{"compound": "TiRuNiAl", "space_group": "F4̄3m, cubic", "system": "with the lattice vectors of HfRuNiAl", "method": "WC", "net moment [μB per atom]": 0.0}
{"compound": "TiAg5", "space_group": "P4/mmm", "system": "on the lattice of ZrAg5", "method": "r2SCAN", "net moment [μB per atom]": 0.2}
{"compound": "FeWB₄", "space_group": "Immm, orthorhombic", "method": "PBEsol", "net moment [μB per atom]": 0.4}
{"compound": "InGaAlVAs₄", "space_group": "Pm, monoclinic", "method": "LMBJ", "net moment [μB per atom]": 0.2}
{"compound": "Nb₂MoCo", "space_group": "P4/mmm, tetragonal", "system": "uniaxial strain ε = +1.2% along [001]", "method": "PBEsol", "net moment [μB per atom]": 0.2}
{"compound": "RuCo3Ni2", "space_group": "P3m1", "method": "vdW-DF-cx", "net moment [μB per atom]": 1.0}
{"compound": "Pr₂Ti₂O₅S₂", "space_group": "I4/mmm, tetragonal", "method": "PBEsol", "net moment [μB per atom]": 0.4}
{"compound": "VSn2S2Se4", "space_group": "P3m1", "system": "on the lattice of TaSn2S2Se4", "method": "rVV10+SOC", "net moment [μB per atom]": 0.1}
{"compound": "awaruite (Ni₃Fe)", "system": "ε_biax = +1.2% in the (001) plane", "method": "PBEsol", "net moment [μB per atom]": 1.2, "experimental value": "unstrained Ni3Fe (Cu3Au type, Pm-3m): saturation moment per atom = 1.2 μB (0 K, ordered state)"}
{"compound": "In₂CuO₄", "space_group": "P4/ncc, tetragonal", "system": "with the lattice vectors of Bi₂CuO₄", "method": "HSE06", "net moment [μB per atom]": 0.1}
{"compound": "Cu2MnTiS2Se2", "space_group": "Fmm2", "method": "HSE06", "remark": "not the ground state", "net moment [μB per atom]": 0.6}
{"compound": "Fe₄Pd₆ZnAg", "space_group": "I4/mmm, tetragonal", "method": "AM05", "net moment [μB per atom]": 1.1}
{"compound": "iron dinitride", "space_group": "Pnnm, orthorhombic", "method": "HSE06", "net moment [μB per atom]": 0.0}
{"compound": "VPdSi", "space_group": "P6₃/mmc, hexagonal", "method": "LDA+SOC", "net moment [μB per atom]": 0.0}
{"compound": "Ag2CoSnS4", "space_group": "I-42m", "method": "HSE06", "net moment [μB per atom]": 0.0}
{"compound": "defect chalcopyrite manganese thiogallate", "system": "ε_biax = +1.5% in the (001) plane", "method": "HSE06", "net moment [μB per atom]": 0.7}